compound  case  functional  remark  result
glassy InGaZnO4  O atom (bonded to 2 Ga and 1 Zn; 2.97 Å from the defect) at an O vacancy holding two H (charge +2; as one H on metal and a hydroxyl; the missing O was bonded to 2 In, 1 Ga and 1 Zn; nearest metals In at 2.0 Å, Zn at 2.1 Å, Ga at 2.3 Å, In at 2.8 Å and Zn at 3.2 Å)  LAK on r2SCAN geometries  such values missed their lab check; a learned potential made the glass  quadrupole coupling C_Q of ¹⁷O 3.79 MHz
surface reaction SiN(ads) → N(ads) + Si(ads) on Ir(211)  -  RPBE//rev-vdW-DF2  not checked against measurements  reaction energy (each species adsorbed separately) -0.68 eV
Si3Ge (P-4m2) doped with antimony to 3.8×10²⁰ cm⁻³ (3.12% of the germanium sites)  neutral dopants arranged periodically in an ordered alloy, fixed undoped r2SCAN cell, without spin-orbit interaction  TASK on r2SCAN geometries  not checked against measurements  shift of the valence band edge on doping (aligned at the host's cores) -0.023 eV; spectral weight kept by the valence band edge 100 %; share of the valence band edge on Sb 1.2 %; shift of the conduction band edge on doping (aligned at the host's cores) -0.091 eV; spectral weight kept by the conduction band edge 97 %; share of the conduction band edge on Sb 4.0 %
Ir/β-Si3N4(0001) (single adatom, clean surface)  -  r2SCAN+rVV10  the surface is metastable, as it has a lower form  distance to the nearest N atom (at the easiest hop's saddle) 1.86 Å; height above the clean surface's outermost atom (at the easiest hop's saddle) 1.37 Å; Bader charge (at the easiest hop's saddle) -0.12 e; magnitude of its Hirshfeld spin moment (at the easiest hop's saddle) 0.82 μB